Simulation summary

Formula, System, Method, Remark, Result
"Si(100)-(2×1), with one H on each dimer atom", "band of the Si-H stretch of SiH bonded to three Si (4 modes per cell) at the reacting site before the step Si-H* + RuCp2 → Si-Ru(C5H5)* + CpH, 1.2 nm² cell", GGA-PBEsol, -, bond length averaged over the stretching bonds 1.506 Å
a-SiO2 (4.1 OH/nm²), "band of the symmetric C-H stretch of CH3 bonded to Si (3 modes per cell) at the reacting site after the step O-H* + SiMe3(OEt) → O-SiMe3* + EtOH, 1.5 nm² cell", r2SCAN+rVV10, "one small patch, and a learned potential made the glass; the product may have lower forms", bond length averaged over the stretching bonds 1.094 Å; Cartesian IFC between the bonded atoms in the bond direction 30.1 eV/Å²
β-Si3N4(0001) with 6.0 NH2/nm² and 6.0 NH/nm², "band of the symmetric N-H stretch of NH2 bonded to Si (2 modes per cell) at the reacting site after the step N-MoF5* + NH3 → N-MoF4(NH2)* + HF (earlier: MoF6 binds at N-H and loses F as HF; one surface proton had also moved), 1.5 nm² cell", rev-vdW-DF2, the product may have lower forms, bond length averaged over the stretching bonds 1.021 Å